HSE06-D3(BJ)//r2SCAN+rVV10 run on amorphous Si3N4 with 4.3 NH2 and 4.3 NH per nm², reaction N-H* + MoO2Cl2 → N-MoO2Cl* + HCl at a full inhibitor layer of HCOOH (bound by HCOOH + NH2* → CHO2* + NH3; 4.3 per nm²), less one molecule per cell,, 1.16 nm² cell (remark: not checked against measurements; its edge-sharing tetrahedra may be unusually reactive; one patch of a glass that a learned potential made; the slab has a lower form) finished: E_TS relative to the separated reactants = -0.07 eV, activation energy E_a referenced to the adsorbed state = 1.18 eV, ΔE_r for forming the adsorbed products from the non-interacting reactants = -0.85 eV, E(separated products) − E(separated reactants) = -0.41 eV
rev-vdW-DF2//r2SCAN+rVV10 run on bare Cu(111) surface, reaction [C2F3O2]* + HfCp(NMe2)3 → NMe2* + [C2F3O2]Hf(C5H5)(NMe2)2* (HfCp(NMe2)3 = (cyclopentadienyl)tris(dimethylamido)hafnium) at a full inhibitor layer of CF3COOH (bound by CF3COOH → C2O2F3* + ½ H2; 6.1 per nm²), less one molecule per cell,, A = 1.48 nm² per cell (remark: not checked against measurements; from a constrained structure, not a true saddle) finished: E_TS relative to the separated reactants = 1.23 eV
rev-vdW-DF2//r2SCAN+rVV10 run on amorphous SiO2 surface bearing 4.1 OH groups per nm², reaction O-H* + Mo(cht)(CO)3 → O-Mo(CO)3(cht·H)* (Mo(cht)(CO)3 = tricarbonyl(cycloheptatriene)molybdenum) at a full inhibitor layer of butylphosphonic acid (bound by BuPO3H2 + OH* → PC4H10O3* + H2O; 3.4 per nm²), less one molecule per cell,, A = 1.45 nm² per cell (remark: not checked against measurements; one patch of a glass that a learned potential made; the slab has a lower form) finished: E_TS relative to the separated reactants = 0.76 eV, activation energy E_a referenced to the adsorbed state = 1.34 eV, shift of the transition-state energy by the inhibitor, inhibited less uninhibited surface, each at its best site = 0.71 eV, ΔE_r for forming the adsorbed products from the non-interacting reactants = 0.76 eV
r2SCAN+rVV10 run on bare Ru(0001) surface, reaction Ru(cymene)(chd) → Ru(cymene)* + chd* (Ru(cymene)(chd) = (1,3-cyclohexadiene)(p-cymene)ruthenium) at a full inhibitor layer of acetic acid (bound by AcOH → C2H3O2* + ½ H2; 7.6 per nm²), less one molecule per cell,, A = 1.57 nm² per cell (remark: not checked against measurements; a surface atom is drawn up, over an unknown barrier; from a constrained structure, not a true saddle; its electronic state is in doubt) finished: E_TS relative to the separated reactants = 6.77 eV, activation energy E_a referenced to the adsorbed state = 7.34 eV, shift of the transition-state energy by the inhibitor, inhibited less uninhibited surface, each at its best site = 9.57 eV
HSE06-D3(BJ)//r2SCAN+rVV10 run on amorphous Al2O3 surface bearing 7.2 OH groups per nm², reaction [C6H4N3]* + MoCl5 → Cl* + [C6H4N3]MoCl4 at a full inhibitor layer of benzotriazole (bound by benzotriazole + OH* → C6H4N3* + H2O; 3.6 per nm²), A = 1.11 nm² per cell (remark: not checked against measurements; from a constrained structure, not a true saddle; one patch of a glass that a learned potential made; the slab has a lower form) finished: E_TS relative to the separated reactants = 1.73 eV, activation energy E_a referenced to the adsorbed state = 2.44 eV
r2SCAN+rVV10 run on bare Mo(110) surface, reaction MoO2Cl2 → MoO2Cl* + Cl* at a full inhibitor layer of acetic acid (bound by AcOH → C2H3O* + O* + ½ H2; 3.9 per nm²), less one molecule per cell,, A = 1.54 nm² per cell (remark: not checked against measurements) finished: E_TS relative to the separated reactants = -2.52 eV, activation energy E_a referenced to the adsorbed state = 0.14 eV, ΔE_r for forming the adsorbed products from the non-interacting reactants = -3.21 eV
optB88-vdW//r2SCAN+rVV10 run on bare W(110) surface, reaction Hf(NMe2)4 → C8H23HfN4* + H* (by C-H scission; Hf(NMe2)4 = tetrakis(dimethylamido)hafnium) at a full inhibitor layer of trimethylamine (bound by NMe3 → C3H8N* + ½ H2; 3.4 per nm²), A = 1.48 nm² per cell (remark: not checked against measurements; an unconfirmed saddle; the inhibitors move aside, over an unknown barrier) finished: E_TS relative to the separated reactants = 0.26 eV, activation energy E_a referenced to the adsorbed state = 1.12 eV, shift of the transition-state energy by the inhibitor, inhibited less uninhibited surface, each at its best site = 3.19 eV
r2SCAN+rVV10 run on bare Co(0001), reaction Ru(tmm)(CO)3 → Ru(tmm)(CO)2* + CO* (Ru(tmm)(CO)3 = tricarbonyl(trimethylenemethane)ruthenium), 0.84 nm² cell (remark: this method missed its lab check on barriers) finished: E_TS relative to the separated reactants = -2.68 eV
optB88-vdW//r2SCAN+rVV10 run on bare TiN(100), reaction RuCp2 → C10H9Ru* + H* (by C-H scission, with the H going to the surface's N; RuCp2 = bis(cyclopentadienyl)ruthenium) at a full inhibitor layer of trimethoxy(propyl)silane (bound by Si(nPr)(OMe)3 → SiC5H13O2* + CH3O*; 1.7 per nm²), 1.78 nm² cell (remark: not checked against measurements) finished: E_TS relative to the separated reactants = 1.54 eV, activation energy E_a referenced to the adsorbed state = 2.14 eV, shift of the transition-state energy by the inhibitor, inhibited less uninhibited surface, each at its best site = 1.23 eV, ΔE_r for forming the adsorbed products from the non-interacting reactants = 1.29 eV
r2SCAN on r2SCAN+rVV10 geometries run on hydrogenated amorphous silicon carbon nitride (SiCN:H) with 39 at.% H (model composition Si36N22C28H54), reaction Si-N + CH3OH → Si-OCH3 + H-N of one molecule with one Si-N bond, one reaction site chosen for its low-lying saddle point, scissile bond 1.75 Å, target Si with a first shell of 1 H and 3 N, leaving N shared by 3 Si at 113° and 122° to the scissile bond (remark: barely checked against measurements; the glass is a bond-switching model; probably about 0.2 eV too low, to judge by coupled cluster on molecules; the highest of 2 saddles) finished: relative TS energy ΔE_TS (w.r.t. the gas-phase reactant and guest-free glass) = 0.71 eV, E_act with respect to the molecule's most favorable state next to the bond = 0.99 eV
rev-vdW-DF2//r2SCAN+rVV10 run on amorphous HfO2 surface bearing 6.7 OH groups per nm², reaction O-H* + Hf(NMe2)4 → O-Hf(NMe2)3* + HNMe2 (Hf(NMe2)4 = tetrakis(dimethylamido)hafnium) at a full inhibitor layer of iodoethane (bound by EtI → C2H5* + I*; 1.7 per nm²), A = 1.19 nm² per cell (remark: not checked against measurements; one patch of a glass that a learned potential made; other bonds change too) finished: E_TS relative to the separated reactants = -1.41 eV, shift of the transition-state energy by the inhibitor, inhibited less uninhibited surface, each at its best site = 0.26 eV, ΔE_r for forming the adsorbed products from the non-interacting reactants = -2.07 eV, E(separated products) − E(separated reactants) = -1.14 eV